Formula	Space group	System	Method	Remark	Result
monoclinic PbBi2Te2Se2	P2/m	uniaxial strain ∥ [100]: +3%, transverse dimensions constant	N12-SX	-	computed energy gap 0.9 eV
monoclinic YIn2AlN4	C2/m	-	PET-OMat-S (machine-learned potential)	-	mean atomic volume 12 A^3/atom
hcp nickel	-	(10-10) plane strained biaxially by -1%	MACE-MPA-0 (machine-learned potential)	-	energy relative to the unstrained structure 2.386 meV/atom; average in-plane stress (tensile positive) -3.551 GPa
monoclinic AlGaNb2O8	Cm	-	DFT-r2SCAN	doubtful	conduction-band effective mass 1.47 m_e
TiTa2Se4	C2/m	-	DFT-r2SCAN	-	total magnetic moment per atom 0.2 μ_B/atom
Zr4CrN5	R-3m	-	MACE-MPA-0 (machine-learned potential)	-	c44 128.1 GPa; Poisson's ratio ν_H in the Hill approximation 0.281; polycrystalline longitudinal elastic wave velocity v_l 7.405 km s⁻¹; transverse sound velocity v_t of the polycrystalline aggregate 4.089 km s⁻¹; elastic Debye temperature θ_D 601.3 K
Hf3NbC2N2	R3m	-	DFT-PBEsol	-	mean atomic volume 12 A^3/atom
hexagonal ZrGe (zirconium monogermanide)	P63/mmc	starting prototype: wurtzite	LAK	doubtful	⟨v_F⟩ 4.447 10⁵ m/s
rhombohedral ZnGa4As4S	R3m	-	DFT-r2SCAN	-	computed energy gap 1.0 eV
trigonal LaHfSbO6	P312	-	MACE-MPA-0 (machine-learned potential)	-	shear modulus (VRH average) 54.58 GPa; VRH Young's modulus 142.4 GPa; c11 236.9 GPa; c12 107.0 GPa; c13 80.13 GPa; c33 137.3 GPa
trigonal Ca2Al2Te5	P-3m1	(0001) plane strained biaxially by +0.8%	MS-PBEl	-	computed energy gap 0.7 eV
Chevrel-phase UMo6S8	-	(10-10) plane strained biaxially by +2%	DFT-PBEsol	-	density of states within about 0.4 eV of the Fermi energy 0.550 states/eV per atom; spin polarization near the Fermi level 71.92 %; energy relative to the unstrained structure 9.380 meV/atom; average in-plane stress (tensile positive) 4.212 GPa
orthorhombic Mn3Co2PtNi2	Fmm2	(001) plane strained biaxially by -2.4%	PBEsol+DMFT	-	long-time d-shell moment in the paramagnet (maximum over sites) 3.080 μ_B; largest instantaneous d-electron local moment 3.355 μ_B
monoclinic HgTl2PbBr4	C2/m	(100) plane strained biaxially by -0.5%	DFT-r2SCAN	-	unit-cell parameter a 13.96 Å; length of lattice vector b 4.508 Å; cell parameter along the c axis 9.410 Å; density 6.841 g/cc; mean nearest-neighbour distance 3.131 Å; d_min(Hg–first shell) 3.505 Å
monoclinic C10H8N2S2	P21/c	1.5 GPa	HSE06+D3	-	maximum first-shell bond length around sulfur 1.736 Å; ΔV/V_0 -9.722 %
GaScB2N4	I-4m2	-	DFT-r2SCAN	-	computed smallest valence-to-conduction band gap at the same k-point 1.147 eV